Relaxed structures from a DFT study of C on O's site next to Sc on Hf's site in HfO2 (Pca21); at a 3-fold site of O

They can include metastable forms, forms that only their symmetry keeps from distorting, and reference structures, such as a clean host or a free molecule. Many lattices were held, and may come from another functional. Learned potentials proposed many of the starting structures, and made any amorphous part.

A supercell with the defect (1 C, 31 Hf, 63 O and 1 Sc atoms, charge +3), relaxed in r2SCAN:
96
Lattice="10.4922 0 0 0 5.0301 10.1176 5.2461 -10.0602 0" pbc="T T T"
Hf 8.052 -6.192 0.025
Hf 10.67 -3.873 0.044
Hf 8.062 -1.207 0.027
Hf 2.784 -1.146 0.01
O 4.022 -4.831 1.23
O 6.649 -0.16 1.222
O 4.013 0.255 1.216
O 6.642 -5.198 1.254
O 11.913 -5.244 1.287
O 9.287 -4.829 1.299
O 1.406 -0.187 1.268
O 9.271 0.2 1.272
O 5.983 -7.878 1.798
O 11.202 -7.877 1.8
O 13.858 -7.207 1.765
O 5.943 -2.851 1.836
O 8.571 -2.17 1.845
O 8.591 -7.162 1.86
O 11.264 -2.856 1.887
O 3.39 -2.125 1.863
Hf 13.035 -3.878 2.438
Hf 5.148 -1.048 2.362
Hf 5.089 -6.198 2.498
Hf 7.697 -3.877 2.532
Hf 10.319 -1.166 2.516
Hf 2.453 1.192 2.503
Hf 7.716 1.193 2.516
Hf 10.354 -6.176 2.564
O 3.949 0.116 3.737
O 6.548 -5.343 3.784
O 11.763 -5.013 3.832
O 3.915 -4.839 3.758
O 9.082 -4.83 3.83
O 6.465 -0.233 3.774
O 1.134 -0.122 3.764
O 9.056 0.189 3.807
O 12.406 -7.86 4.308
O 15.049 -7.173 4.327
O 7.038 -2.851 4.327
O 9.835 -7.176 4.374
O 9.861 -2.177 4.359
O 2.006 2.025 4.442
O 13.062 -2.732 4.481
Hf 8.051 -1.187 5.047
Hf 8.065 -6.272 5.068
Hf 13.295 -6.197 5.053
Hf 5.542 -4.048 5.109
Sc 2.608 -0.637 5.062
Hf 5.442 1.158 5.052
Hf 10.584 1.207 5.091
Hf 10.55 -3.904 5.156
C 3.618 -2.795 5.259
O 11.862 -5.264 6.329
O 9.246 -4.87 6.344
O 6.656 -0.206 6.298
O 4.005 0.226 6.338
O 9.234 0.18 6.33
O 6.653 -5.262 6.352
O 14.487 -4.871 6.353
O 3.367 -2.241 6.438
O 11.802 -0.119 6.412
O 8.601 -2.209 6.835
O 5.938 -2.86 6.857
O 11.249 -2.857 6.855
O 5.943 2.127 6.889
O 0.682 2.193 6.904
O 3.314 2.871 6.924
O 8.567 2.851 6.851
Hf 10.306 -6.253 7.611
Hf 15.552 -6.224 7.642
Hf 12.877 -3.983 7.648
Hf 7.685 -3.844 7.629
Hf 10.307 -1.162 7.598
Hf 5.149 -1.119 7.592
Hf 7.709 1.17 7.589
Hf 2.425 1.212 7.656
O 11.712 -5.226 8.843
O 9.087 -4.831 8.847
O 6.476 -0.198 8.843
O 3.854 0.178 8.839
O 6.451 -5.21 8.87
O 14.312 -4.867 8.879
O 11.709 -0.196 8.893
O 9.094 0.2 8.87
O 12.396 -2.846 9.335
O 4.484 -2.215 9.258
O 7.153 -2.842 9.412
O 9.768 -2.153 9.392
O 7.172 2.162 9.406
O 4.553 2.889 9.445
O 9.804 2.855 9.447
O 1.934 2.159 9.468
Hf 5.401 -3.849 10.116
Hf 10.654 -3.809 10.085
Hf 13.283 -1.174 10.093
Hf 5.431 1.191 10.114

A supercell with the defect (1 C, 31 Hf, 63 O and 1 Sc atoms, charge +3), relaxed in HSE06:
96
Lattice="10.4922 0 0 0 5.0301 10.1176 5.2461 -10.0602 0" pbc="T T T"
Hf 5.397 -8.874 0.005
Hf 8.052 -6.195 0.032
Hf 5.431 -3.831 0.006
Hf 8.061 -1.213 0.037
Hf 2.781 -1.149 0.017
Hf 10.668 -3.869 0.052
O 4.029 -4.837 1.234
O 6.656 -0.151 1.227
O 4.024 0.248 1.216
O 6.652 -5.186 1.26
O 11.924 -5.234 1.289
O 9.297 -4.838 1.303
O 1.417 -0.175 1.273
O 9.28 0.19 1.276
O 13.867 -7.218 1.749
O 5.991 -7.867 1.788
O 11.211 -7.866 1.786
O 8.602 -7.172 1.847
O 5.955 -2.835 1.82
O 8.583 -2.183 1.834
O 3.404 -2.135 1.844
O 11.277 -2.844 1.875
Hf 13.039 -3.877 2.439
Hf 5.151 -1.041 2.361
Hf 5.087 -6.201 2.506
Hf 7.696 -3.873 2.54
Hf 10.32 -1.168 2.525
Hf 2.452 1.198 2.508
Hf 7.717 1.198 2.523
Hf 10.354 -6.179 2.57
O 3.939 0.111 3.734
O 6.537 -5.337 3.79
O 11.752 -4.993 3.833
O 3.905 -4.851 3.762
O 9.07 -4.842 3.834
O 6.454 -0.22 3.777
O 1.127 -0.117 3.773
O 9.045 0.178 3.81
O 12.395 -7.845 4.293
O 15.037 -7.187 4.313
O 7.026 -2.845 4.317
O 9.85 -2.191 4.346
O 9.824 -7.184 4.362
O 1.995 2.034 4.428
O 2.612 -2.705 4.457
Hf 8.062 -6.277 5.074
Hf 13.296 -6.2 5.061
Hf 5.546 -4.05 5.124
Hf 8.048 -1.192 5.055
Sc 2.608 -0.631 5.069
Hf 5.441 1.163 5.058
Hf 10.581 1.21 5.1
Hf 10.536 -3.908 5.165
C 3.629 -2.796 5.254
O 11.866 -5.259 6.33
O 9.251 -4.885 6.349
O 6.664 -0.198 6.302
O 4.016 0.216 6.338
O 9.241 0.167 6.333
O 6.664 -5.252 6.359
O 14.496 -4.885 6.36
O 3.372 -2.248 6.419
O 11.807 -0.107 6.42
O 11.256 -2.849 6.836
O 8.61 -2.223 6.822
O 8.575 2.835 6.837
O 5.946 -2.85 6.851
O 5.951 2.136 6.877
O 0.688 2.206 6.891
O 3.321 2.856 6.91
Hf 10.302 -6.261 7.616
Hf 7.683 -3.84 7.64
Hf 10.308 -1.165 7.602
Hf 5.152 -1.117 7.601
Hf 7.709 1.172 7.594
Hf 15.548 -6.228 7.65
Hf 12.869 -3.987 7.653
Hf 2.421 1.216 7.665
O 11.695 -5.211 8.843
O 6.463 -0.186 8.848
O 3.84 0.167 8.84
O 6.433 -5.198 8.876
O 14.294 -4.879 8.884
O 9.07 -4.844 8.851
O 11.696 -0.186 8.899
O 9.082 0.189 8.873
O 4.476 -2.223 9.248
O 12.384 -2.834 9.32
O 7.142 -2.83 9.403
O 9.756 -2.165 9.378
O 7.16 2.175 9.392
O 9.79 2.843 9.436
O 4.54 2.875 9.429
O 1.92 2.173 9.454
Hf 10.652 -3.801 10.09
Hf 13.281 -1.179 10.095

A supercell with the defect (1 C, 31 Hf, 63 O and 1 Sc atoms, charge +3), relaxed in PBEsol:
96
Lattice="10.4922 0 0 0 5.0301 10.1176 5.2461 -10.0602 0" pbc="T T T"
Hf 8.053 -6.191 0.024
Hf 10.672 -3.873 0.043
Hf 8.064 -1.207 0.025
Hf 2.785 -1.146 0.009
O 4.022 -4.83 1.233
O 6.649 -0.16 1.224
O 4.011 0.258 1.221
O 6.64 -5.198 1.258
O 11.911 -5.246 1.291
O 9.285 -4.828 1.304
O 1.405 -0.188 1.273
O 9.27 0.202 1.276
O 5.984 -7.879 1.796
O 11.202 -7.879 1.798
O 13.858 -7.206 1.764
O 5.944 -2.851 1.833
O 8.572 -2.169 1.841
O 8.593 -7.161 1.859
O 11.264 -2.857 1.882
O 3.391 -2.123 1.857
Hf 13.035 -3.876 2.437
Hf 5.148 -1.046 2.362
Hf 5.087 -6.197 2.496
Hf 7.695 -3.877 2.529
Hf 10.319 -1.165 2.514
Hf 2.452 1.191 2.504
Hf 7.714 1.192 2.515
Hf 10.353 -6.175 2.563
O 3.952 0.116 3.743
O 6.551 -5.348 3.785
O 11.765 -5.009 3.837
O 3.915 -4.839 3.762
O 9.081 -4.829 3.834
O 6.468 -0.233 3.778
O 1.136 -0.124 3.768
O 9.058 0.191 3.811
O 12.404 -7.861 4.306
O 15.049 -7.171 4.326
O 7.037 -2.852 4.323
O 9.835 -7.174 4.372
O 9.858 -2.177 4.356
O 2.007 2.021 4.442
O 13.071 -2.73 4.47
Hf 13.295 -6.195 5.048
Hf 8.054 -1.188 5.045
Hf 5.442 1.156 5.05
Hf 8.065 -6.272 5.066
Hf 5.543 -4.048 5.107
Sc 2.611 -0.638 5.064
Hf 10.586 1.206 5.089
Hf 10.546 -3.905 5.157
C 3.623 -2.803 5.259
O 11.855 -5.268 6.332
O 9.241 -4.871 6.349
O 6.657 -0.207 6.301
O 4.003 0.227 6.344
O 9.234 0.18 6.334
O 6.65 -5.265 6.358
O 14.479 -4.864 6.357
O 3.367 -2.234 6.433
O 11.802 -0.121 6.416
O 8.603 -2.21 6.832
O 8.567 2.854 6.848
O 5.938 -2.859 6.853
O 11.249 -2.858 6.853
O 5.942 2.124 6.888
O 0.682 2.191 6.901
O 3.314 2.871 6.921
Hf 10.304 -6.254 7.608
Hf 15.55 -6.222 7.638
Hf 12.874 -3.987 7.646
Hf 7.682 -3.845 7.627
Hf 10.306 -1.162 7.597
Hf 5.149 -1.117 7.592
Hf 7.709 1.17 7.586
Hf 2.424 1.21 7.654
O 11.714 -5.228 8.847
O 6.479 -0.199 8.848
O 3.857 0.179 8.844
O 6.451 -5.212 8.876
O 14.314 -4.864 8.884
O 9.088 -4.829 8.851
O 11.71 -0.198 8.896
O 9.095 0.202 8.875
O 12.395 -2.846 9.333
O 4.484 -2.213 9.257
O 7.151 -2.842 9.409
O 9.767 -2.151 9.391
O 7.172 2.16 9.403
O 4.553 2.891 9.442
O 9.804 2.856 9.442
O 1.935 2.157 9.466
Hf 5.403 -3.85 10.115
Hf 10.655 -3.81 10.083
Hf 13.284 -1.174 10.091
Hf 5.432 1.191 10.111

A supercell with the defect (1 C, 31 Hf, 63 O and 1 Sc atoms, charge +3), relaxed in RPBE:
96
Lattice="10.4922 0 0 0 5.0301 10.1176 5.2461 -10.0602 0" pbc="T T T"
Hf 8.054 -6.19 0.017
Hf 10.672 -3.877 0.032
Hf 8.066 -1.202 0.016
Hf 2.786 -1.145 0
O 6.628 -5.213 1.247
O 4.011 -4.822 1.221
O 6.638 -0.175 1.216
O 3.998 0.267 1.217
O 11.898 -5.26 1.282
O 9.273 -4.815 1.293
O 1.393 -0.203 1.26
O 9.258 0.217 1.265
O 5.97 -7.894 1.812
O 11.186 -7.896 1.82
O 13.842 -7.191 1.787
O 8.576 -7.145 1.882
O 5.914 -2.88 1.868
O 11.242 -2.877 1.903
O 3.366 -2.106 1.885
O 8.55 -2.149 1.863
Hf 13.029 -3.875 2.43
Hf 5.143 -1.059 2.363
Hf 5.09 -6.195 2.49
Hf 7.695 -3.878 2.52
Hf 10.318 -1.164 2.503
Hf 2.455 1.187 2.498
Hf 7.711 1.187 2.509
Hf 10.353 -6.173 2.558
O 3.927 -4.821 3.749
O 3.963 0.118 3.74
O 6.562 -5.354 3.774
O 11.778 -5.03 3.828
O 9.094 -4.81 3.824
O 6.473 -0.253 3.774
O 1.145 -0.132 3.753
O 9.07 0.205 3.801
O 12.421 -7.882 4.329
O 15.069 -7.151 4.35
O 7.049 -2.856 4.336
O 9.855 -7.156 4.394
O 9.881 -2.155 4.376
O 13.034 -2.748 4.494
O 2.027 2.005 4.464
Hf 13.293 -6.194 5.04
Hf 8.057 -1.184 5.037
Hf 5.442 1.154 5.046
Hf 8.067 -6.267 5.06
Hf 5.537 -4.04 5.088
Hf 10.561 -3.898 5.143
Sc 2.61 -0.64 5.05
Hf 10.588 1.204 5.081
C 3.612 -2.794 5.261
O 6.636 -5.276 6.341
O 11.849 -5.275 6.323
O 9.234 -4.849 6.336
O 14.471 -4.85 6.341
O 6.647 -0.217 6.292
O 3.992 0.238 6.336
O 9.225 0.196 6.325
O 3.364 -2.228 6.448
O 11.797 -0.14 6.401
O 5.927 -2.872 6.862
O 11.243 -2.867 6.871
O 8.589 -2.191 6.851
O 5.926 2.108 6.914
O 0.668 2.17 6.925
O 3.297 2.895 6.945
O 8.55 2.876 6.873
Hf 10.308 -6.246 7.602
Hf 15.554 -6.219 7.627
Hf 12.881 -3.983 7.639
Hf 7.685 -3.848 7.615
Hf 10.306 -1.161 7.592
Hf 5.149 -1.119 7.582
Hf 2.429 1.206 7.644
Hf 7.71 1.17 7.583
O 11.734 -5.247 8.841
O 9.107 -4.813 8.841
O 6.494 -0.217 8.839
O 3.873 0.191 8.834
O 6.471 -5.227 8.861
O 14.335 -4.849 8.871
O 11.728 -0.213 8.882
O 9.111 0.216 8.865
O 4.496 -2.203 9.27
O 7.169 -2.859 9.424
O 12.412 -2.863 9.351
O 9.787 -2.135 9.413
O 7.192 2.139 9.432
O 1.959 2.135 9.49
O 4.575 2.912 9.469
O 9.826 2.876 9.463
Hf 5.407 -3.854 10.106
Hf 10.656 -3.816 10.079
Hf 13.286 -1.173 10.088
Hf 5.43 1.186 10.102
